At the HSEsol level, the point defect Br(Se) (next to 1 Cu and 3 Mn) in NaCuMnSe2 (space group Cm) (1 of 12 replaced) shows a computed widest gap near the Fermi level of 0.765 eV, a computed gap between filled and empty levels of 0.765 eV, a net spin moment of the cell of 1 μB and a largest spin moment on one atom of 4.417 μB.